Computed values

## Ba7ScHf6O20(OH) [P1, #1]
r2SCAN results
mass per unit volume: 7.81 g/cm^3
energy relative to the most stable decomposition products: 12 meV per atom
cohesive energy (E_coh): 6.81 eV atom⁻¹

## BiB2Se6 [P-1]
r2SCAN+rVV10 results
calculated band-gap energy: 1.10 eV